Calculated properties

PET-OMAD-S (machine-learned potential) gives Y3Ag2Al (P4/mmm) (remark: without LO-TO splitting) a maximum zone-center phonon frequency (no LO-TO splitting) of 231 cm-1.
MACE-MPA-0 (machine-learned potential) gives cubic PtGaGe (No. 216) (remark: without LO-TO splitting) a maximum zone-center phonon frequency (no LO-TO splitting) of 160 cm-1.
PET-OMAD-S (machine-learned potential) predicts that tetragonal In$_{2}$GeS (No. 122) (remark: without LO-TO splitting) has a maximum zone-center phonon frequency (no LO-TO splitting) of 241 cm-1.
PET-OMat-S (machine-learned potential) predicts that trigonal LaScNi$_{2}$Ga$_{2}$ (No. 164) (remark: without LO-TO splitting) has a maximum zone-center phonon frequency (no LO-TO splitting) of 234 cm-1.
DFT (PBEsol) gives orthorhombic SrGaP (No. 62) (remark: without LO-TO splitting) a maximum zone-center phonon frequency (no LO-TO splitting) of 301 cm-1.
DFT (PBEsol) gives tetragonal Sr$_{2}$CaAu$_{2}$ (No. 127) (remark: without LO-TO splitting) a maximum zone-center phonon frequency (no LO-TO splitting) of 168 cm-1.
DFT (PBEsol) gives tetragonal Co$_{4}$Zn (No. 87) (remark: without LO-TO splitting) a maximum zone-center phonon frequency (no LO-TO splitting) of 273 cm-1.
r2SCAN meta-GGA predicts that tetragonal Sc$_{4}$FeRh$_{3}$ (No. 139) (remark: without LO-TO splitting) has a maximum zone-center phonon frequency (no LO-TO splitting) of 333 cm-1.
DFT (PBEsol) gives tetragonal La$_{2}$Sc$_{2}$Bi$_{2}$P (No. 139) (remark: without LO-TO splitting) a maximum zone-center phonon frequency (no LO-TO splitting) of 499 cm-1.
DFT (PBEsol) gives CaNi4Sn6 (I-42m) (remark: without LO-TO splitting) a maximum zone-center phonon frequency (no LO-TO splitting) of 239 cm-1.
DFT (PBEsol) gives tetragonal Nb$_{5}$Mo$_{4}$Ru (No. 123) (remark: without LO-TO splitting) a maximum zone-center phonon frequency (no LO-TO splitting) of 259 cm-1.
DFT (PBEsol) predicts that Pd2NiAu (P4/mmm) (remark: without LO-TO splitting) has a maximum zone-center phonon frequency (no LO-TO splitting) of 241 cm-1.
DFT (PBEsol) predicts that trigonal SrCaZn$_{2}$Si$_{2}$ (No. 164) (remark: without LO-TO splitting) has a maximum zone-center phonon frequency (no LO-TO splitting) of 311 cm-1.
PET-OMat-S (machine-learned potential) predicts that tetragonal Sc$_{6}$C$_{2}$Bi$_{3}$ (No. 139) (remark: without LO-TO splitting) has a maximum zone-center phonon frequency (no LO-TO splitting) of 535 cm-1.
PET-OMAD-S (machine-learned potential) predicts that tetragonal LaAu$_{2}$ZnAl (No. 119) (remark: without LO-TO splitting) has a maximum zone-center phonon frequency (no LO-TO splitting) of 240 cm-1.
PET-OMat-S (machine-learned potential) predicts that NbAu4 (I4/mmm) (remark: without LO-TO splitting) has a maximum zone-center phonon frequency (no LO-TO splitting) of 196 cm-1.
SevenNet-l3i5 (machine-learned potential) predicts that monoclinic Y$_{5}$SiSe$_{5}$ (No. 12) (remark: without LO-TO splitting) has a maximum zone-center phonon frequency (no LO-TO splitting) of 310 cm-1.
PET-MAD-S 1.6 (machine-learned potential) gives orthorhombic CaScHf$_{2}$N$_{4}$ (No. 74) (remark: without LO-TO splitting) a maximum zone-center phonon frequency (no LO-TO splitting) of 642 cm-1.
DFT (PBEsol) predicts that tetragonal K$_{2}$NaNbSe$_{4}$ (No. 121) (remark: without LO-TO splitting) has a maximum zone-center phonon frequency (no LO-TO splitting) of 304 cm-1.
DFT (PBEsol) gives Al3PAs2 (Cmc21) (remark: without LO-TO splitting) a maximum zone-center phonon frequency (no LO-TO splitting) of 421 cm-1.
DFT (PBEsol) gives tetragonal Hf$_{3}$Zr$_{2}$CN$_{4}$ (No. 139) (remark: without LO-TO splitting) a maximum zone-center phonon frequency (no LO-TO splitting) of 586 cm-1.
SevenNet-l3i5 (machine-learned potential) predicts that Nb4CoAs (P4/mcc) (remark: without LO-TO splitting) has a maximum zone-center phonon frequency (no LO-TO splitting) of 325 cm-1.
DFT (PBEsol) gives trigonal BaLa$_{2}$Se$_{3}$ (No. 164) (remark: without LO-TO splitting) a maximum zone-center phonon frequency (no LO-TO splitting) of 183 cm-1.
PET-OMAD-S (machine-learned potential) predicts that monoclinic ScAg$_{8}$Zn$_{2}$ (No. 12) (remark: without LO-TO splitting) has a maximum zone-center phonon frequency (no LO-TO splitting) of 236 cm-1.